Calculated properties

At the HSE06-D3(BJ)//r2SCAN+rVV10 level, the reaction Y* + CH3OH(g) → Y(OCH3)* + H* (on O) at a top Y atom (originally bonded to 5 O) on bare (111) facet of bixbyite-structured Y2O3 (1.94 nm² cell) (remark: not checked against measurements; a state may be metastable) shows a reaction energy of the ligand's uptake of -2.21 eV.
At the HSE06-D3(BJ)//r2SCAN+rVV10 with a ωB97M-V cluster correction level, the etch step (*Ge)(*GeH)2Ge• + FNO(g) → (*Ge)(*GeH)2GeF + NO(g) (the dangling bond taking F from FNO) on H-covered Ge(110) with one adatom bound to each topmost Ge (1.36 nm² cell) (remark: not checked against measurements) shows a reaction energy (from the separated reactants to the separated products) of -2.24 eV, a reaction energy (from the separated reactants to the adsorbed products, before desorption) of -2.36 eV and a desorption energy of the gaseous product of 0.12 eV.
At the r2SCAN molecular dynamics level, the recoil ejection of GeH2SiF3 from the surface of (100) face of Si0.5Ge0.5, 2×1 reconstructed and covered with one hydrogen per dimer atom, after gaining 4.9 HF units per square nanometer (kick along the outward normal to the group GeH2SiF3 as a whole, which has 1 Ge-Si bond to the surface and whose Ge lies 1.66 Å below the highest atom, 1.22 nm² cell at 0 K, one trajectory after a recoil of 4.507 eV) (remark: may be off, as the trajectory didn't conserve energy well) shows a kinetic energy of the GeH2SiF3 along the normal (at 22.3 fs) of 3.93 eV, a kinetic energy of the GeH2SiF3 along the normal (at 47.8 fs) of 2.99 eV, a kinetic energy of the GeH2SiF3 along the normal (at 76.3 fs) of 2.07 eV, a kinetic energy of the GeH2SiF3 along the normal (at 110.8 fs) of 1.24 eV, a kinetic energy of the GeH2SiF3 along the normal (at 161.8 fs) of 0.47 eV and a kinetic energy of the GeH2SiF3 along the normal (at 404.8 fs) of 0.00 eV.
According to r²SCAN, the N–vacancy complex (N_O–V_O) in Cu2O [Pn-3m, cubic] (charge 0, Cs but nearly C2v symmetry, local vibrational mode: the highest of 3) (remark: its lab check passed, but had no case like this; a nearby empty level may soften the modes too much) has an isotope shift of the harmonic wavenumber (¹⁵N in place of ¹⁴N at the defect's N) of -18.6 cm-1.
At the r²SCAN level, O-site F in sinoite (Si2N2O) (net spin 0 μB at charge +1 and 1 μB at charge 0) (remark: one charge is never the lowest (negative U); one vibration describes it poorly; from an extrapolated curve; such barriers missed their lab check, and real ones can be far lower) shows a classical capture barrier from the configuration-coordinate curves (electron capture at charge +1) of 0.27 eV, a Marcus capture barrier (electron capture at charge +1) of 0.09 eV and a Marcus capture barrier (hole capture at charge 0) of 0.08 eV.
According to rev-vdW-DF2, Co(acac)2 adsorbed on Co/Si-terminated CoSi(100) precovered with 6.4 Cl per nm² (1.56 nm² cell, acac: acetylacetonate) has a net Bader charge on the adsorbate of 0.51 e, a work function change on adsorption of -1.10 eV and a highest harmonic wavenumber of the adsorbate of 3121 cm-1.
At the HSE06 level, an oxygen divacancy (V_O–V_O) in theta-Al2O3 (charge +1, spin 1/2, on the O site with 3 Al at a mean 1.83 Å and the O site with 3 Al at a mean 1.79 Å, about C1 symmetry, nucleus: Al with 5 O at 1.84 to 1.98 Å, 3.32 Å from the atom with the most spin) (remark: this charge is never the stable one; the isotropic part lacks core polarization) shows an isotropic ²⁷Al hyperfine coupling a of 76.9 MHz and an axial ²⁷Al hyperfine coupling b (A∥ = a + 2b) of 7.58 MHz.
At the ωB97M-V/C-PCM//B3LYP-D4 level, the aqueous oxidation of the Si-P bond of SiH2(OH)-PH2 (a cluster model of phosphorus-doped silicon) by peracetic acid with HF (3 further explicit waters, etchant at 1 mol/L, its parts already together, a second alternative to the lowest path found, multistep oxidation) (remark: this method missed its lab check; the vibrations don't confirm a saddle) shows a Gibbs energy barrier at 25 °C (largest rise from the reactants or any minimum reached first) of 98.8 kJ/mol.